{"compound": "gas-phase conversion of SiCl4 to SiCl3OCH(CH3)2 via protonolysis by CH3CH(CH3)OH with release of HCl", "method": "transition-state theory with Eckart tunneling on r2SCAN-D4//ωB97X-D3(BJ)", "remark": "the same calculation in ωB97M-V missed its lab check on rates; part of the path wasn't followed, so the barrier may be higher", "log10 of the high-pressure-limit rate constant (cm³ molecule⁻¹ s⁻¹) at 100 °C": -22.2, "log10 of the high-pressure-limit rate constant (cm³ molecule⁻¹ s⁻¹) at 200 °C": -20.7, "log10 of the high-pressure-limit rate constant (cm³ molecule⁻¹ s⁻¹) at 300 °C": -19.7, "log10 of the high-pressure-limit rate constant (cm³ molecule⁻¹ s⁻¹) at 400 °C": -19.0}